First-principles data

[PBEsol] wurtzite AlN with Hf on 6.25% of the cation sites and compensating vacancies on 2.08% of the cation sites, stress-free, one quasi-random Al44Hf3N48 cell, lowest unconstrained path found for polarization reversal in 48 formula units (remark: not checked against measurements): ΔEsw (switching barrier) = 77.9 meV per formula unit
[RPBE//rev-vdW-DF2] TiHNF adsorbed on the N/Ti-terminated TiN(100) surface (remark: the same calculation in rev-vdW-DF2 missed its lab check): formation energy (reference phases: Ti(s), HF(g), NH3(g), H2(g)) = -1.75 eV
[r2SCAN] 4H-SiC, native carbon interstitial next to a native carbon interstitial, 4H polytype, charge 0, Cs symmetry, local vibrational mode: the highest of 7, shared by the defect's C and C: KE(C)/KE(mode) for one of the defect's two C atoms = 0.62, proportion of the vibrational mode's kinetic energy carried by the other atom of the defect's C pair = 0.27, proportion of the vibrational mode's kinetic energy localised on one carbon atom 1.42 Å from the defect's carbon = 0.10, angle between the c axis and the displacement of one of the two C atoms in the defect = 36 deg
[rev-vdW-DF2//r2SCAN+rVV10] fluorine-terminated m-ZrO2(-111) with a F surface density of 18.0 nm⁻², ligand transfer F* + SiHCl(CH3)2 → Cl* + SiHF(CH3)2, which hands Cl to a top Zr atom (originally bonded to 5 F and 3 O), 1.33 nm² surface cell (remark: not checked against measurements; the starting site has a lower form; the surface is metastable, as it has a lower form): E_ads of the reactant prior to reaction (more negative = stronger binding) = -0.52 eV, energy of reaction from the isolated reactants to the adsorbed products, without desorption = 0.54 eV
[RPBE ΔSCF on r2SCAN+rVV10 geometries] O-covered Mo(110) (0.50 ML, threefold sites, 2×1), Si atom (in C3H9Si; bonded to 3 C, and to O of the surface) of reacted SiMe3Cl (split into C3H9Si (on O) and Cl (on Mo)), θ = 0.89 nm⁻² (remark: not checked against measurements; other products may be lower): vacuum-referenced Si 2p3/2 binding-energy shift (work function of the adsorbate-free surface added) vs. Si bonded to 3 C and Cl in gas-phase trimethylsilyl chloride = -1.04 eV
[PBE0-D3(BJ)//ωB97X-D3(BJ)] the gas-phase dissociative ionization e⁻ + AlCl3(PH3) → AlCl3 + PH3⁺ + 2 e⁻ (remark: not checked against measurements): thermochemical threshold Eth(0 K) = 10.59 eV
[r2SCAN+rVV10//rev-vdW-DF2] the reaction Rh(CH2CHCHCH2)Cp(g) + 1/2 CH3OH(g) → Rh(s) + CH2CHCHCH2(g) + 1/2 HCHO(g) + 5/2 C2H2(g) + 1/2 H2(g) (remark: this method missed its lab check, putting depositions too far uphill): electronic reaction energy ΔEr = 6.17 eV, ΔG at 200 °C with each gas at 1 bar = 3.39 eV, ΔG at 300 °C with each gas at 1 bar = 2.89 eV, ΔG at 400 °C with each gas at 1 bar = 2.39 eV
[LDA] wurtzite AlN with Ca on 12.5% of the cation sites and Sn on 12.5% of the cation sites, stress-free, one quasi-random Al36Ca6Sn6N48 cell: static relative permittivity εr normal to c at constant strain = 9.48, static dielectric constant parallel to c at constant strain, ε∥^S = 11.04
[r2SCAN] GaAs, gallium-site rhodium (remark: this charge state isn't settled): Bader charge of the Rh atom in charge state -2 = -0.17 e
[transition-state theory on PBE0-D3(BJ) with Lindemann falloff] gas-phase reaction Nb((CH3)3CN)(N(CH3)2)3 → Nb((CH3)3CN)(CH3NCH2)(N(CH3)2) + HN(CH3)2 (remark: the same calculation in ωB97M-V missed its lab check on main-group rates; the saddle lies below the separated products): log10 of an upper bound on the rate constant in s⁻¹ at 300 °C, in 100 Pa of N2 = -1.9
[r2SCAN+rVV10] PH3 adsorbed on amorphous SiO2 with 4.1 Si-CH3 per nm², coverage 0.69 per nm², intact (remark: not checked against measurements; one small patch, and a learned potential made the glass): adsorption energy, defined as E(adsorbate/surface) − E(surface) − E(free adsorbate) = -0.30 eV
[LAK] LiGe (space group I41/amd), r2SCAN structure: ballistic-limit conductance per cross-sectional area, current crossing the (001) plane = 0.367 ×10¹⁵ S/m², ballistic-limit conductance per cross-sectional area, current crossing the (100) plane = 0.421 ×10¹⁵ S/m², ballistic-limit conductance per cross-sectional area, current crossing the (110) plane = 0.437 ×10¹⁵ S/m², ballistic-limit conductance per cross-sectional area, current crossing the (101) plane = 0.420 ×10¹⁵ S/m², ballistic-limit conductance per cross-sectional area, current crossing the (111) plane = 0.436 ×10¹⁵ S/m²